First-principles data

At the r²SCAN + SOC level, K2Cu2GeS4 (P2/c) shows a spin splitting of the valence band of 0.00 meV, a k-linear spin-splitting coefficient of the valence band of 0.00 eV Å, a conduction-electron spin splitting of 0.00 meV and a coefficient α of the linear-in-k spin splitting in the conduction band of 0.00 eV Å.
According to r2SCAN, the calcium aluminum silicide Ca3Al2Si3 (#63) has an elastic tensor component C11 of 112 GPa, an elastic tensor component C12 of 23.9 GPa, an elastic tensor component C13 of 36.5 GPa, an elastic tensor component C22 of 76.0 GPa, an elastic tensor component C23 of 31.6 GPa and an elastic tensor component C33 of 86.4 GPa.
According to r2SCAN, the strontium iron ruthenium arsenide SrFeRuAs2 (#119) has a ΔHf of -0.6 eV atom⁻¹.
According to r²SCAN shifted to the HSE06 gap, kröhnkite-type Na2Cd(SeO4)2·2H2O has an index of refraction at 589 nm for light polarized 14° from the c-axis of 1.66, an index of refraction along b at a wavelength of 589 nm of 1.66 and a n(589 nm) at 30° from the a axis of 1.68.
According to r2SCAN, the yttrium copper zinc silicide YCuZnSi2 (#119) has a reflectance (λ = 450 nm) of 51 %, a reflectance (λ = 550 nm) of 49 %, a reflectance (λ = 633 nm) of 51 % and a reflectance (λ = 650 nm) of 51 %.
According to r2SCAN, the Mg-Cu-Ag compound Mg8CuAg2 (#12) has a copper 3d density of states at the Fermi energy per eV per copper atom of 0.042 and a silver 4d density of states at the Fermi energy per eV per silver atom of 0.020.
According to r2SCAN, the Sc-Pd-Ga compound ScPd5Ga2 (#139) has an average Bader volume of Sc of 10.3 Å³, an average Bader volume of Pd of 17.5 Å³ and an average Bader volume of Ga of 11.3 Å³.
According to r²SCAN+U, the rubidium iron oxide Rb2FeO4 (#62) has an energy separation to the next valence band of the same spin of 0.00 eV.
At the r2SCAN level, HfMnSi (P-62m) shows an electron occupation of the 5d subshell per hafnium atom of 3.3, an occupied Hf 5d band center relative to the Fermi level of -2.44 eV, an electron occupation of the 3d subshell per manganese atom of 5.7, an occupied Mn 3d band center relative to the Fermi level of -2.53 eV, an electron occupation of the 3p subshell per silicon atom of 3.2 and an occupied Si 3p band center relative to the Fermi level of -3.41 eV.
According to r²SCAN+rVV10, the potassium rhodium uranium selenide KRhUSe3 (#63) has a largest magnetic moment from the spin density integrated over an atomic sphere of 1.63 μ_B and an altermagnetic stabilisation energy, min E_other − min EAM of -14 meV per magnetic atom.
According to r²SCAN + SOC, the strontium fluoride Sr4F9 (#139) has an anisotropy constant K of 0.047 MJ/m³, a MCA energy of 0.058 meV per magnetic atom and a spin magnetization μ₀M of 0.06 T.
At the r²SCAN+rVV10 level, Al2SrTe2Se2 (#66) shows a zz component of the Sr electric-field-gradient tensor in its principal axis system of -3.48 ×10²¹ V/m², an EFG asymmetry parameter η at the Sr site of 0.19, an absolute value of the nuclear quadrupole coupling constant of strontium of 25.7 MHz, a Sr NQR frequency ν_NQR (highest line) of 4.27 MHz, a zz component of the Al electric-field-gradient tensor in its principal axis system of 0.78 ×10²¹ V/m² and an EFG asymmetry parameter η at the Al site of 0.64.
According to r2SCAN, the Ba-Ni-Ga compound Ba3Ni4Ga2 (#12) has a ρλ along the worst axis of 60.7 ×10⁻¹⁶ Ω m².
At the r2SCAN level, the manganese phosphide Mn4P3 (#12) shows a total magnetic moment per atom of 0.0 μB/atom.
According to r2SCAN, the yttrium nickel phosphide Y2Ni12P7 (#174) has a L* value of 73, an a* coordinate in CIELAB color space of 1, a b* value of 6 and a metric chroma C*ab of 6.
At the r2SCAN level, the Y-Mg-Rh compound Y5MgRh6 (#71) shows an ωp of 4.13 eV, a root-mean-square Fermi velocity of 6.35 ×10⁵ m/s, a ρ·λ of 19.3 ×10⁻¹⁶ Ω m², a lowest free-carrier plasma energy of 3.70 eV, a max. plasma freq. of 4.49 eV and an electrical resistivity times electron mean free path (ρ·λ) for transport along the best axis of 17.2 ×10⁻¹⁶ Ω m².